Computed values

rev-vdW-DF2 run on elementary step CO_ads → C_ads + O_ads at the Si-terminated TaSi2(10-12) surface (remark: not checked against measurements; the surface itself rearranges) finished: reaction energy E_rxn, non-interacting separate adsorbates = -0.95 eV
r2SCAN with semicore states run on non-crystalline InGaZnO4, In atom (bonded to 5 O at 2.02 to 2.35 Å), melt-quench model no. 2, without defects (remark: such values missed their lab check, which had only other elements; a learned potential made the glass; the sign means little, as η is near 1) finished: ¹¹⁵In C_Q = -332 MHz